DFT results

Formula & Symmetry & System & Theory & Average nearest-neighbor outward relaxation at the defect site [Å] & Largest displacement of a host atom [Å] \\
\hline
Sc$_{2}$In$_{3}$Ga$_{3}$N$_{8}$ & No. 8 & neutral vacancy on the nitrogen sublattice (V$_{N}$) (site 1 of 8), periodic cell with 32 atoms & r²SCAN & -0.077 & 0.163 \\
Rh$_{2}$Al$_{3}$ & No. 164 & neutral vacancy on the aluminum sublattice (V$_{Al}$) (6-fold site), periodic cell with 30 atoms & r²SCAN & -0.025 & 0.044 \\
CsBaIrH$_{6}$ & No. 216 & neutral vacancy on the cesium sublattice (V$_{Cs}$), periodic cell with 72 atoms & PBEsol & -0.073 & 0.173 \\
CdZn$_{7}$S$_{6}$Se$_{2}$ & No. 156 & neutral cadmium-on-zinc antisite defect (Cd$_{Zn}$) (site 6 of 7), periodic cell with 48 atoms & r²SCAN & 0.159 & 0.173 \\
HfRhPdSn & No. 216 & neutral tin-on-rhodium antisite defect (Sn$_{Rh}$), periodic cell with 32 atoms & r²SCAN & 0.160 & 0.421 \\
Na$_{2}$LaYSe$_{4}$ & No. 10 & neutral vacancy on the sodium sublattice (V$_{Na}$) (site 2 of 2), periodic cell with 32 atoms & r²SCAN & 0.034 & 0.066 \\
Ti$_{2}$Mn$_{4}$Al$_{3}$ & No. 164 & neutral vacancy on the titanium sublattice (V$_{Ti}$), periodic cell with 36 atoms & PBEsol & -0.032 & 0.144 \\
MnFe2Al & F-43m & neutral Al vacancy, 32-atom cell & r²SCAN & -0.360 & 0.812 \\